When orthorhombic Na6Cl5I in #65 ((001) biaxial strain, ε = +0.5%) is calculated with DFT-PBEsol, the volume is 24.2 Å³ per atom.
We ran DFT-PBE on orthorhombic hafnium zirconium oxide HfZr3O8 in #71 (remark: doubtful) and found that its electron effective mass is 0.83 electron masses.
We ran DFT-PBEsol on Al3AsBi2 in P3m1 (on the lattice of Al3AsSb2) (remark: without LO-TO splitting) and found that its highest zone-center phonon is 364 cm⁻¹.
We ran DFT (LDA) on GaGeSbSe4 in I-4m2 (at 3 GPa) and found that its density of states within about 0.2 eV of the Fermi level is 0.299 states/eV per atom.
When LiPb2ReO6 in Fm-3m is calculated with SevenNet-l3i5 (machine-learned potential), the lowest optical phonon at the zone centre (negative if imaginary) is -137.5 cm⁻¹.
When Pb3ZrTi2O9 in Pm (+3% shear strain between [100] and [010]) is calculated with DFT-PBEsol (remark: doubtful), the hole mass (harmonic mean over directions) is 0.517 m_e.
We ran DFT-r2SCAN on orthorhombic tantalum tungsten nitride TaWN2 in #25 ((010) biaxial strain, ε = +3%) and found that its density of states within about 0.2 eV of the Fermi level is 0.419 states/eV per atom, its mean Fermi velocity is 4.924 10⁵ m/s, its energy relative to the unstrained cell is 45.15 meV/atom and its mean in-plane stress, positive in tension is 21.99 GPa.
When Pb2ZrTaO6 in P4/mmm is calculated with SevenNet-0 (machine-learned potential), the lowest optical phonon at the zone centre (negative if imaginary) is -109.5 cm⁻¹.
When ZnTa2O6 in P42/mnm is calculated with DFT-PBE, the density is 8.155 g/cm³, the mean distance to the nearest neighbour is 2.010 Å, the lattice constant a is 4.799 Å, the lattice constant c is 9.252 Å and the mean distance from the Zn site to its 6 nearest neighbours is 2.142 Å.
We ran optB86b-vdW on rhombohedral LiSbO3 in #148 (remark: doubtful) and found that its hole mass (harmonic mean over directions) is 3.493 m_e.
When trigonal Hf2SSe3 in #156 ((0001) biaxial strain, ε = -0.5%) is calculated with optB88-vdW, the energy relative to the unstrained cell is 0.567 meV/atom and the mean in-plane stress, positive in tension is -0.741 GPa.
We ran GFN1-xTB (tight binding) on Ti4C3N in Pm-3m and found that its lowest optical phonon at the zone centre (negative if imaginary) is 225.2 cm⁻¹.